When orthorhombic LiAg3O2 (Ibam, No. 72) is calculated with r²SCAN, the total magnetic moment per atom is 0.0 μB/atom.

When orthorhombic Ba2Ta2O7(010) surface (Cmcm, No. 63) is calculated with r²SCAN, the surface energy γ is 0.4 J/m^2.

When hexagonal BaZnGe (P63/mmc, No. 194) is calculated with r²SCAN, the ρλ product is 71.4 10⁻¹⁶ Ω m², the best-axis ρλ product is 55.6 10⁻¹⁶ Ω m², the ρλ along the worst axis is 164.6 10⁻¹⁶ Ω m² and the spin polarization of the current (negative for minority spin) is 0.00 %.

We ran r²SCAN+D4 on monoclinic Hf2Bi (C2/m, No. 12) and found that its total magnetic moment per atom is 0.0 μB/atom.